DFT results

According to r2SCAN+rVV10, SiMe3(NMe2) adsorbed on amorphous Ta2O5 with 4.7 OH per nm² (undissociated, 0.79 molecules/nm²) (remark: one small patch, and a learned potential made the glass; the surface is metastable, as it has a lower form; at best metastable, as a reacted form is lower in r2SCAN+rVV10) has a minimum N-Ta distance between adsorbate N and surface Ta of 2.60 angstrom, a largest adsorption-induced change in Si-N bond length of 0.078 angstrom and a largest adsorption-induced change in C-N bond length of 0.038 angstrom.